Computed values

When Ga3Cu2Ca (P6/mmm) is calculated with PBEsol+D3(BJ) (remark: doubtful: it includes the strain energy of another functional's geometry), the ΔEf is -0.35 eV atom⁻¹.
We ran MS-PBEl on ZrLiKF6 (P312) and found that its ΔEf is -3.35 eV atom⁻¹.
We ran r²SCAN+rVV10 on YSc2In3N6 (P-3m1) and found that its ΔEf is -1.08 eV atom⁻¹.
When Ni5Ti (Cmmm) is calculated with vdW-DF-C09 (remark: doubtful: it includes the strain energy of another functional's geometry), the ΔEf is -0.32 eV atom⁻¹.
When AgAuScY (F-43m) is calculated with r²SCAN, the ΔEf is -0.60 eV atom⁻¹.
We ran MACE-MPA-0 (machine-learned potential) on MgCd2P2 (P-3m1) and found that its ΔEf is -0.20 eV atom⁻¹.
When ZnAgAu2Ti2Mg2 (P-4m2) is calculated with PET-MAD-S 1.6 (machine-learned potential), the ΔEf is -0.29 eV atom⁻¹.
We ran LAK on Tl3K2CsI6 (Cm) (remark: doubtful: it includes the strain energy of another functional's geometry) and found that its ΔEf is -1.39 eV atom⁻¹.
When K2PbZnF6 (Fm-3m) is calculated with r²SCAN, the ΔEf is -2.71 eV atom⁻¹.
We ran r²SCAN+rVV10 on Ir2ZrSSe5 (Cm) and found that its ΔEf is -0.75 eV atom⁻¹.
When NaRb2AsBr2Cl4 (I4/mmm) is calculated with r²SCAN+rVV10, the ΔEf is -1.66 eV atom⁻¹.
When IrW3 (Pm-3n) is calculated with r²SCAN-L, the ΔEf is 0.01 eV atom⁻¹.